Simulation summary

compound	space group	functional	result	expt.
orthorhombic AlRhRu	Cmcm	HSE06	heat of formation -0.36 eV/atom	-
MnAu4	I4/m	AM05	net magnetic moment μ 0.83 μ_B/atom	saturation moment per atom 0.83 μB (Ni4Mo type, extrapolated to 0 K)